First-principles data

| formula | case | theory | remark | result |
|---|---|---|---|---|
| rutile TiO2 with 2 Sr_Ti and 2 V_O per 8-f.u. cell | lowest-energy arrangement identified, zero stress, space group P1, ideal rutile cell setting with a ≤ b | r2SCAN+rVV10 | not checked against measurements; the rutile cell is probably only metastable; the rutile cell is partly reconstructed; functionals give different forms of the rutile cell; undoped rutile TiO2 comes out much too soft; includes local shifts around the defects | mean polar displacement of Ti along a 0.025 Å; mean polar displacement of Ti along b 0.004 Å; mean polar displacement of Ti along c 0.054 Å; ionic polarization from formal charges 20.1 μC/cm² |
| second intermediate in the aqueous cleavage of the Si-N bond of Si(NH2)2(OH)-NHSiH3 (a cluster model of silicon nitride) by HF with H3PO4 | 3 further explicit waters, etchant at 1 mol/L, its parts already together, associative path; at this point: adduct | ωB97M-V/SMD//B3LYP-D4 | - | Si-N Wiberg bond order (bond to the leaving group) 0.68; intrinsic atomic orbital charge on the central Si 1.81 e; intrinsic atomic orbital charge on the leaving N -1.20 e; Si-F Wiberg bond order (new bond) 0.51 |
| a Ga dangling bond (backed by three N) near the interface of Si3N4 on the polar faces of GaN | 0.6 Å into the GaN from interface 1, the Ga face, (0001), of GaN against Si3N4, total charge 0, reaction: Ga• + H2 → Ga-H + H | r2SCAN + harmonic transition-state theory | one path at one site in one model; the released atom ends up bonded, not free; the H2 is bound to the site; only H's modes are counted; no tunnelling; not checked against measurements | kinetic isotope effect on the forward rate, hydrogen over deuterium (at 125 °C) 3.1; kinetic isotope effect on the forward rate, hydrogen over deuterium (at 400 °C) 2.2; kinetic isotope effect on the reverse rate, hydrogen over deuterium (at 125 °C) 5.7; kinetic isotope effect on the reverse rate, hydrogen over deuterium (at 400 °C) 2.8 |
| magnesium monoxide (MgO) | Re-for-Mg substitution | HSE06 | spin-orbit coupling matters here, and is left out; less sure for a partly filled d or f shell; the host's gap may be too narrow | transition level above valence band (0/-1) 5.52 eV; transition level below conduction band (0/-1) 1.02 eV |